A Zn atom (bonded to 4 O at 1.94 to 2.02 Å) (the lower in coupling of 2 such) in amorphous In-Ga-Zn-O (In:Ga:Zn = 1:1:2) (defect-free, melt-quenched sample 1) was studied in HSE06 on r²SCAN geometries (remark: such values missed their lab check; a learned potential made the glass), where its ⁶⁷Zn quadrupolar coupling constant C_Q equals -11.2 MHz. Within r²SCAN-D4//ωB97X-D3(BJ), gaseous OsCl3 (name: osmium trichloride) (remark: not checked against measurements) is found to have a vertical ionization energy of 9.10 eV, an AIE of 8.57 eV, an E(neutral) − E(anion) with both at the neutral equilibrium geometry of 2.42 eV and an adiabatic electron affinity (AEA) of 2.68 eV. Within CCSD(T)//ωB97X-D3(BJ), gaseous SiF4(NH3) (name: amminetetrafluorosilicon) (remark: not checked against measurements) is found to have a vertical ionization energy of 13.33 eV and an AIE (cation is a loosely bound fragment complex) of 10.05 eV. An O atom (bonded to 2 Ga and 2 Zn; 3.75 Å from the defect) at an O vacancy (charge +2; the missing O was bonded to 2 In, 1 Ga and 1 Zn; nearest metals Ga at 2.0 Å, In at 2.1 Å, In at 2.5 Å, Zn at 2.6 Å and Zn at 3.2 Å) in amorphous In-Ga-Zn oxide (In:Ga:Zn = 4:2:3) was studied in r2SCAN (remark: not checked against measurements; a learned potential made the glass; without the cell's charged background, about 0.2 eV higher per unit of positive charge; with the core hole its sign may differ), where its O 1s binding energy shift without final-state effects, relative to the O average in the defect-free film equals 0.45 eV and its defect-induced initial-state shift in the O 1s binding energy of the same atom equals 0.04 eV. Within r2SCAN, Mn substituting for Ru at the Σ3 (111)[1-10] symmetric tilt grain boundary in CsCl-type RuAl (3.24 solute atoms per nm²) is found to have a shortest Mn-Ru contact of 2.32 Å, a shortest Mn-Al contact of 2.56 Å, a Bader partial charge on the Mn solute of 0.00 e, a dilation normal to the GB plane relative to the clean GB of -0.01 Å and a Mn dopant magnetic moment of 3.14 μ_B. Within scalar-relativistic LDA, a two-atom system of uncharged B and Pt in free space (pair energy minus the sum of the isolated-atom energies, lowest state found) (remark: not checked against measurements; lacks spin-orbit coupling, which matters here) is found to have an interaction energy at a separation of 1.4 Å of -3.478 eV and an interaction energy at a separation of 1.5 Å of -5.645 eV. Within LAK on r²SCAN geometries, a Ga atom (bonded to 4 O at 1.78 to 1.88 Å) in amorphous Ga-Zn-O with Ga:Zn = 1:5 (defect-free, melt-quenched sample 1) (remark: such values missed their lab check; a learned potential made the glass) is found to have a ⁷¹Ga quadrupolar coupling constant C_Q of -20.4 MHz. Diffusion of interstitial O in titanium trialuminide [I4/mmm, #139] (along the fastest axis, almost isotropic, H2O and H2 partial pressures of 1 bar each, dilute-solution approximation, compound formation neglected) was studied in r²SCAN+rVV10 + harmonic transition-state theory on rescaled r²SCAN geometries and vibrations (remark: not checked against measurements; beyond the dilute limit, so only a formal value), where its log10 permeability in atoms/(m·s) at 100 °C equals 16.7, its log10 permeability in atoms/(m·s) at 400 °C equals 18.3 and its log10 permeability in atoms/(m·s) at 800 °C equals 19.4. Within transition-state theory on optB88-vdW//r²SCAN+rVV10, the reaction Hf(NMe2)4 → Hf(NMe2)3* + NMe2* (Hf(NMe2)4 = tetrakis(dimethylamido)hafnium) at a full inhibitor layer of (dimethylamino)trimethylsilane (bound by SiMe3(NMe2) → SiC3H9* + C2H6N*; 1.3 per nm²), less one molecule per cell, on bare C54 TiSi2(001) surface (lateral cell area 1.57 nm², under 10 Pa of gas) (remark: not checked against measurements; the slab has a lower form; with estimated vibrations) is found to have an Arrhenius activation energy for reaction from the adsorbed state (250 °C) of 0.18 eV, a log10 of the forward rate constant from the adsorbed state (s⁻¹) at 250 °C of 11.3, a log10 of the rate constant of the reverse reaction in s⁻¹ at 250 °C of 8.2 and a log10 of the forward turnover frequency in s⁻¹ at 250 °C, neglecting the reverse reaction of 4.1. A C atom (in C6H7; bonded to H and 2 C, and to Ru of the surface; one of 4 alike) of reacted Pt(MeCp)Me3 (split into C2H6Pt (on Ru), C6H7 (on Ru) and CH3 (on Ru)) on bare (0001)-oriented ruthenium surface (θ = 0.99 nm⁻²) was studied in r²SCAN+rVV10 (remark: other products may be lower), where its r(C-H) equals 1.08 Å, its d_min(C–C) equals 1.43 Å, its length of the longest carbon–carbon bond equals 1.48 Å, its distance from adsorbate C to the bonded surface Ru atom equals 2.24 Å and its height above the topmost non-hydrogen atom of the adsorbate-free surface equals 2.2 Å. Within r2SCAN, an O atom (bonded to 1 In, 1 Ga and 1 Zn; to 1 In, 1 Ga and 2 Zn without the defect; 3.34 Å from the defect) at interstitial H (charge +1; as a hydroxyl; nearest metals In at 2.6 Å, Zn at 2.6 Å, Ga at 2.7 Å, In at 2.8 Å and Zn at 2.8 Å) in InGaZnO4 (amorphous, low density, 5.24 g/cm³) (remark: such values missed their lab check; a learned potential made the glass) is found to have a ¹⁷O QCC (C_Q) of 4.39 MHz and a quadrupolar asymmetry of 0.79. the gas-phase bond fission of AlCl3(CO) yielding AlCl2(CO) + Cl was studied in r²SCAN-D4//ωB97X-D3(BJ) (remark: not checked against measurements), where its BDE at 0 K equals 4.81 eV. the gas-phase ion-pair dissociation e⁻ + ZnH2 → ZnH⁺ + H⁻ + e⁻ was studied in B2GP-PLYP-D3(BJ)//ωB97X-D3(BJ) (remark: not checked against measurements), where its thermochemical reaction threshold ΔE(0 K) equals 10.61 eV. Within optB88-vdW//r²SCAN+rVV10, the reaction Si(nPr)Cl3 → Si(nPr)Cl2* + Cl* (Si(nPr)Cl3 = trichloro(propyl)silane) on amorphous Al2O3 with 7.2 OH per nm² (1.11 nm² cell) (remark: r2SCAN+rVV10 missed its lab check on barriers; one patch of a glass that a learned potential made; the slab has a lower form) is found to have a saddle-point energy relative to the isolated reactants of -0.08 eV. Within ωB97M-V//ωB97X-D3(BJ), gaseous Mo(OSiH2OSiH2OSiH2Cl)Cl4 is found to have a 2S+1 (ground state) of 2. The reaction HfCl4 → HfCl3* + Cl* (dissociative adsorption) on Mo(110), with half a layer of O in threefold hollows (2×1) (1.12 nm² cell) was studied in RPBE//r²SCAN+rVV10 (remark: not checked against measurements), where its reaction energy ΔE, separated reactants → product, at the most favorable site found equals -0.58 eV.